At the PET-MAD-S 1.6+D3(BJ) (machine-learned potential) level, rubidium tantalum fluoride (RbTaF6) [Fm-3m] shows a bulk modulus of 16 GPa.